Computed values

* KHgTlTe (space group F-43m): TASK hole effective mass (harmonic mean over directions) 1.702 mₑ
* Cu4Mg2SiGeSe7S (space group Pm): GGA-PBEsol hole effective mass (harmonic mean over directions) 0.250 mₑ, mixing enthalpy with respect to Amm2 Cu4Mg2SiGeS8 and Amm2 Cu4Mg2SiGeSe8 0.393 meV per atom
* Ba2Sr2SeTe3 (space group Cmmm): GGA-PBEsol hole effective mass (harmonic mean over directions) 0.399 mₑ, Voigt–Reuss–Hill shear modulus 20.70 GPa, E_Hill 52.01 GPa, mixing enthalpy with respect to Cmmm Ba4SeTe3 and Cmmm Sr4SeTe3 13.80 meV per atom, Poisson's ratio (Hill) 0.256, longitudinal acoustic velocity (polycrystalline average) 3.536 km/s
* K3NbO2SeS (space group Cm): SCAN hole effective mass (harmonic mean over directions) 2.118 mₑ